First-principles data

amorphous mixed oxide of indium, gallium and zinc in the atomic proportions 2:1:3, O atom (bonded to 1 In, 1 Ga and 1 Zn; 3.11 Å from the defect) at interstitial H (charge -1; as a hydroxyl; nearest metals Zn at 2.6 Å, Zn at 2.6 Å, In at 2.6 Å, In at 2.8 Å and In at 2.8 Å)
functional: r2SCAN meta-GGA
remark: such values missed their lab check; a learned potential made the glass; it may ionize in a larger cell; metals trap two of the electrons, and in HSE06 such forms are almost never as stable as charge +1; includes a lasting rearrangement of the glass
electric quadrupole coupling constant C_Q of the O-17 nucleus: 5.16 MHz
EFG tensor asymmetry: 0.29

gallium zinc oxide (amorphous, 5 Ga per 1 Zn), O atom (of a hydroxyl; neighbours Ga at 1.91 Å (which has 5 O), Zn at 1.91 Å (4 O); H at 0.977 Å; 0.98 Å from the defect) at interstitial H (charge -1; as a hydroxyl; nearest metals Ga at 2.3 Å, Zn at 2.4 Å, Ga at 2.6 Å, Ga at 3.1 Å and Zn at 3.2 Å)
functional: r2SCAN meta-GGA
remark: such values missed their lab check; a learned potential made the glass; metals trap two of the electrons
electric quadrupole coupling constant C_Q of the O-17 nucleus: 7.98 MHz
EFG tensor asymmetry: 0.34

indium gallium oxide (amorphous, 1 In per 2 Ga), O atom (bonded to 1 In and 2 Ga at 1.88 to 2.11 Å), pristine, quenched model 5
functional: r2SCAN meta-GGA
remark: such values missed their lab check; a learned potential made the glass
electric quadrupole coupling constant C_Q of the O-17 nucleus: 4.43 MHz
EFG tensor asymmetry: 0.27

amorphous Ga2O3, O atom (bonded to 3 Ga; 2.84 Å from the defect) at an O vacancy (charge +2; the missing O was bonded to 4 Ga; nearest metals Ga at 2.0 Å, Ga at 2.1 Å, Ga at 2.5 Å, Ga at 2.7 Å and Ga at 3.1 Å)
functional: HSE06 on r²SCAN geometries
remark: such values missed their lab check; a learned potential made the glass
electric quadrupole coupling constant C_Q of the O-17 nucleus: 4.40 MHz

indium zinc oxide (amorphous, 1 In per 5 Zn), O atom (bonded to 3 In and 1 Zn at 1.98 to 2.30 Å), pristine, quenched model 4
functional: HSE06 on r²SCAN geometries
remark: such values missed their lab check; a learned potential made the glass
electric quadrupole coupling constant C_Q of the O-17 nucleus: 3.51 MHz

amorphous In-Ga-Zn oxide (In:Ga:Zn = 4:2:3), O atom (bonded to 2 In and 2 Ga; 3.08 Å from the defect) at an O vacancy with one H 2.7 Å away (charge -1; as H on metal; the missing O was bonded to 1 In, 1 Ga and 1 Zn; the metals nearest to the vacant site are Zn at 1.8 Å, In at 1.8 Å, In at 2.8 Å, In at 2.9 Å and Ga at 3.1 Å)
functional: LAK on r²SCAN geometries
remark: such values missed their lab check; a learned potential made the glass; metals trap two of the electrons, and in HSE06 such forms are almost never as stable as charge +1; the sign means little, as η is near 1
electric quadrupole coupling constant C_Q of the O-17 nucleus: 1.74 MHz

amorphous mixed oxide of indium, gallium and zinc in the atomic proportions 1:4:1, O atom (bonded to 1 In, 1 Ga and 1 Zn at 1.81 to 2.12 Å), pristine, quenched model 6
functional: HSE06 on r²SCAN geometries
remark: such values missed their lab check; a learned potential made the glass
electric quadrupole coupling constant C_Q of the O-17 nucleus: 5.52 MHz

indium zinc oxide (amorphous, 1 In per 3 Zn), O atom (bonded to 4 Zn; 3.19 Å from the defect) at an O vacancy (charge 0; the missing O was bonded to 1 In and 3 Zn; nearest metals In at 1.7 Å, Zn at 1.8 Å, Zn at 2.1 Å, Zn at 2.5 Å and In at 3.3 Å)
functional: LAK on r²SCAN geometries
remark: such values missed their lab check; a learned potential made the glass; it may ionize in a larger cell
electric quadrupole coupling constant C_Q of the O-17 nucleus: -1.74 MHz

amorphous mixed oxide of indium, gallium and zinc in the atomic proportions 10:1:1, O atom (bonded to 2 In and 1 Ga at 1.84 to 2.24 Å), pristine, quenched model 7
functional: r2SCAN meta-GGA
remark: such values missed their lab check; a learned potential made the glass
electric quadrupole coupling constant C_Q of the O-17 nucleus: 5.01 MHz
EFG tensor asymmetry: 0.59

amorphous In-Ga-Zn oxide (In:Ga:Zn = 4:1:1), O atom (bonded to 2 In and 1 Ga; 2.86 Å from the defect) at an O vacancy (charge +2; the missing O was bonded to 3 In; nearest metals In at 2.3 Å, In at 2.4 Å, In at 2.8 Å, In at 3.6 Å and In at 3.6 Å)
functional: r2SCAN meta-GGA
remark: such values missed their lab check; a learned potential made the glass; includes a lasting rearrangement of the glass
electric quadrupole coupling constant C_Q of the O-17 nucleus: 5.81 MHz
EFG tensor asymmetry: 0.24

amorphous In-Ga-Zn oxide (In:Ga:Zn = 5:1:3), O atom (neighbours Ga at 1.82 Å (which has 4 O), Zn at 1.99 Å (4 O), In at 2.10 Å (5 O); 2.57 Å from the defect) at an O vacancy (charge +2; the missing O was bonded to 2 In and 1 Ga; nearest metals In at 1.4 Å, In at 2.5 Å, Zn at 2.9 Å, Ga at 3.0 Å and Zn at 3.3 Å)
functional: HSE06 on r²SCAN geometries
remark: such values missed their lab check; a learned potential made the glass; includes a lasting rearrangement of the glass
electric quadrupole coupling constant C_Q of the O-17 nucleus: 6.32 MHz
EFG tensor asymmetry: 0.15

gallium zinc oxide (amorphous, 1 Ga per 1 Zn), O atom (bonded to 2 Ga and 1 Zn at 1.80 to 1.95 Å), pristine, quenched model 3
functional: r2SCAN meta-GGA
remark: such values missed their lab check; a learned potential made the glass
electric quadrupole coupling constant C_Q of the O-17 nucleus: 5.18 MHz
EFG tensor asymmetry: 0.55